DFT (r2SCAN) run on interstitial B at the Σ7 (321)[-111] symmetric tilt grain boundary in CsCl-type RuAl, lowest-energy interstitial site, one solute atom per 1.00 nm² (remark: not checked against measurements) finished: segregation energy from an interstitial site in bulk RuAl (negative if bound) = -1.48 eV